1. tetragonal AuK2H5 (I4mm): CAM-B3LYP computed band gap 5.33 eV
2. rhombohedral Au5Pt3 (R-3m): hybrid DFT (HSE06) computed band gap 0.00 eV
3. rhombohedral ordered SrSe0.5Te0.5 (R-3m), at the lattice parameters of Ca2SeTe: hybrid DFT (HSE06) computed band gap 2.07 eV
4. tetragonal ordered PbS0.25Se0.5Te0.25 (P4/mmm), under biaxial strain of -0.5% in the (001) plane: TASK computed band gap 0.91 eV